Calculated properties

formula  case  method  remark  barrier height measured from the adsorbed state [eV]  TS energy relative to separated reactants [eV]
silicon (100) surface, 2×1 dimer reconstruction, with one hydrogen atom on each dimer atom  reaction Si-H* + Hf(NEtMe)4 → Si-NEtMe* + HfH(NEtMe)3 (Hf(NEtMe)4 = tetrakis(ethylmethylamido)hafnium), surface cell area 1.18 nm²  HSE06-D3(BJ)//r2SCAN+rVV10  r2SCAN+rVV10 missed its lab check on barriers; a higher saddle may lie on the way; an unconfirmed saddle; crowded by its periodic images  1.01  0.05